Calculated properties

formula; system; method; remark; change in formation energy at +1% strain under uniaxial stress along [100] in the most favourable orientation (charge 0) [meV]
rhombohedral perovskite lanthanum aluminate; lanthanum–oxygen divacancy, in its lowest form at each charge; DFT-HSE06; "rough, as the host's stress is far from linear; the supercell may bias an open shell's anisotropy; it may have changed its form; a charge isn't stable at this strain; not checked against measurements"; 15